PET-OMat-S (machine-learned potential) run on YThP4 (space group Pmn21) (remark: doubtful: the cell and its end members may not have kept one structure) finished: E_mix (ref. ThP₂ and YP₂, both Pnma) = 26.06 meV atom⁻¹